First-principles data

BaNi2P2 [I4/mmm]
functional: phonons alone in PBEsol, at 300 K
mean free path of electrons at 300 K: 3.8 nm